First-principles data

Within mBEEF, a neutral Pd vacancy defect (site 2 of 5) in NbPd₁₄Au [P4/mmm] (32-atom supercell, elemental reference states) (remark: doubtful: it includes the strain energy of another functional's geometry) is found to have a defect formation energy of 1.0 eV.
Cu₂Al₂STe₃ [C2] was studied in r2SCAN, where its ΔH_f equals -0.5 eV per atom.
Within HSE06, neutral Sb on the Al site (site 2 of 6) in Al₆P₃As₂Sb [Cm] (72-atom host supercell) is found to have a computed maximum gap around the Fermi energy of 0.626 eV and a computed highest occupied to lowest unoccupied eigenvalue gap of 0.626 eV.
A (110) film of Sr2Sn2Bi (about 9 Å thick (on the ordered crystal's own axes), with Cd for the outermost Sn) was studied in PBEsol, where its average nearest-neighbor distance equals 3.107 Å, its out-of-plane distance between the outermost atoms equals 6.771 Å and its substituent–host nearest-neighbor distance in the film equals 2.949 Å.
Within PBEsol+D3(BJ), the (100) surface plane of Cd₃S₂Te [Imm2] (t_film = 8.5 Å) (remark: doubtful: it includes the strain energy of another functional's geometry) is found to have a specific surface energy of 0.6 J m-2.
P substituting for Se (site 3 of 4) in In8Te3Se4S [P3m1] (1 in 12) was studied in DD-r2SCANH (remark: doubtful), where its computed maximum gap around the Fermi energy equals 0.648 eV and its total magnetic moment per cell equals 1 μB.
Within WC, the (112̄0) surface plane of LaPbSbO₆ [P312] (t_film = 8.2 Å) (remark: doubtful: it includes the strain energy of another functional's geometry) is found to have a specific surface energy of 1.1 J m-2.
The (100) surface plane of NpPd₂Ge₂ [I4/mmm] (t_film = 4.1 Å) was studied in LDA, where its density of states within about 0.2 eV of the Fermi energy equals 2.409 states/eV per atom and its spin polarization around the Fermi energy equals 73.86 %.